Compound & Space group & Case & Functional & Remark & Result \\
\hline
Ag & #225 & pair of substitutional In and Pt atoms on the Ag sublattice, supercell of 108 sites, pair distance 5.03 Å, ideal sites 5.03 Å apart, 2 shared host neighbours & r²SCAN & this method missed its lab check on indium's pairs in Cu and Ag; may not be converged with the k-mesh & binding energy (positive for attraction) -0.010 eV \\
gas-phase reaction B(OiPr)3 → BH(OiPr)2 + Me2CO & - & - & transition-state theory on PBE0-D3(BJ) & not checked against measurements & log10 of the high-pressure-limit rate constant in s⁻¹ at 200 °C -15.9; log10 of the high-pressure-limit rate constant in s⁻¹ at 300 °C -10.6; log10 of the high-pressure-limit rate constant in s⁻¹ at 400 °C -6.9 \\
gas-phase ion-pair formation e⁻ + SiMe(OMe)2 → SiMe(OMe)⁺ + OCH3⁻ + e⁻ & - & - & PBE0-D3(BJ)//ωB97X-D3(BJ) & not checked against measurements & 0 K thermochemical threshold energy 9.69 eV \\
cyclo[CCCH(O)CHCH]_ad → CHCHCCCHO_ad on the (321) surface of Mo & - & - & RPBE//rev-vdW-DF2 & not checked against measurements & ΔEr (each adsorbed species calculated separately) -0.34 eV \\
an N vacancy near the interface of pseudomorphic Al0.25Ga0.75N on GaN(0001) & - & 1.6 Å into the Al0.25Ga0.75N from interface 2, the N face, (000-1), of GaN against Al0.25Ga0.75N, at a site bonded to 1 Al + 3 Ga & r²SCAN & one site in one model; one charge is only metastable; the same calculation in HSE06 missed its lab check & thermodynamic charge transition level ε(+3/+2) referenced to the GaN valence band maximum -0.10 eV; thermodynamic charge transition level ε(+3/+1) referenced to the GaN valence band maximum -0.11 eV; thermodynamic charge transition level ε(+2/+1) referenced to the GaN valence band maximum -0.13 eV; thermodynamic charge transition level ε(+1/0) referenced to the GaN valence band maximum 2.47 eV; thermodynamic charge transition level ε(0/-1) referenced to the GaN valence band maximum 2.72 eV \\
interstitial Si atom beneath the Ta(110) surface & - & 1.6 Si atoms/nm², lowest-energy site 2.15–4.3 Å below the surface & r2SCAN+rVV10 on rescaled rev-vdW-DF2 geometries & the same calculation in rev-vdW-DF2 missed its lab check on pure metals; metastable, as a structure with a displaced host atom lies over 1 eV lower & absorption energy (Si taken from solid Si, negative if exothermic) 2.33 eV; energy relative to the Si adatom 3.10 eV \\
gas-phase reaction Pb(OtBu)4 → Pb(OtBu)3 + OtBu & - & - & ωB97M(2)//PBE0-D3(BJ) & not checked against measurements & bond dissociation enthalpy at 298 K 221.2 kJ/mol \\
thermally activated ALD of Ir on the (111) face of iridium by dosing (EtCp)Ir(1,3-CHD) and then H2 & - & doses: 10 Pa for 2 s then 100 Pa for 10 s, with 5 s purges, chd: 1,3-cyclohexadiene & a mean-field microkinetic model on optB88-vdW//rev-vdW-DF2 (worse than guessing on published processes) & this model missed its lab check; the model has no sink for the precursor's carbon, so any that stays limits growth; no growth of Ir; that may be false, as this functional puts deposition too far uphill; not yet steady & net growth per cycle of iridium at a deposition temperature of 100 °C 0.0065 atoms/nm² \\
formation of LiCl⁻ and neutral LiCl by DEA to gaseous [LiCl]2 & - & - & CCSD(T)//ωB97X-D3(BJ) & not checked against measurements & 0 K thermochemical threshold energy 1.59 eV \\
Ge DB with Ge_2O backbonding near the SiO2/Ge(001) interface & - & 0.6 Å into the Ge from interface 1, total charge 0, reaction: Ge• + H2 → Ge-H + H & r2SCAN + harmonic transition-state theory & one path at one site in one model; the released atom ends up bonded, not free; only H's modes are counted; no tunnelling; not checked against measurements & hydrogen/deuterium rate ratio of the forward reaction at 125 °C 4.2; hydrogen/deuterium rate ratio of the forward reaction at 400 °C 2.8 \\
RhH(PF3)4 adsorbed on (110)-oriented, Al/Rh-terminated RhAl after prior adsorption of 1.7 CH3CH(CH2)CH3 per nm² & - & surface cell area 1.77 nm² & rev-vdW-DF2 & this method missed its lab check on clean surfaces & chemisorption or physisorption energy (negative if bound) -0.76 eV; ΔΔE_ads vs. clean surface (positive = weaker binding) -0.19 eV \\
Si & - & substitutional bromine & r²SCAN & - & unpaired-electron count n_unp at a net charge of +2 1; unpaired-electron count n_unp at a net charge of +1 0.0; unpaired-electron count n_unp at a net charge of 0 1; m_loc(Br), q = +2, PAW-sphere projection 0.05 μB; m_loc(Br), q = 0, PAW-sphere projection 0.06 μB \\
tetragonal (P42/nmc) Hf0.5Zr0.5O2 with Y on 6.25% of the cation sites, Ti on 3.12% of the cation sites and compensating vacancies on 1.56% of the O sites & - & stress-free, one quasi-random Zr15Hf14Y2TiO63 cell & r²SCAN & the same calculation in r2SCAN+rVV10 missed its lab check & ΔE vs. Pca2_1 12.5 meV per formula unit \\
the gas-phase dissociative electron attachment e⁻ + SiH2(OtBu) → SiH2 + OtBu⁻ & - & - & B2GP-PLYP-D3(BJ)//ωB97X-D3(BJ) & not checked against measurements & 0 K thermochemical threshold energy 2.06 eV \\
AlRu & #221 & sheared along [1-10] on (110), cell otherwise free to relax & r²SCAN & - & strain along the plane normal under 1.4% shear 0.0 %; strain along the plane normal under 3.5% shear 0.0 %; strain along the plane normal under 7% shear 0.2 %; strain along the plane normal under 10.5% shear 0.5 %; strain along the plane normal under 14% shear 0.9 %; strain along the plane normal under 17.5% shear 1.5 % \\
cleavage of the ReO–F bond in gas-phase ReOF & - & - & PBE0-D3(BJ)//ωB97X-D3(BJ) & not checked against measurements; a ground state's spin is unsure; lacks the spin-orbit correction & BDE at 0 K 5.87 eV \\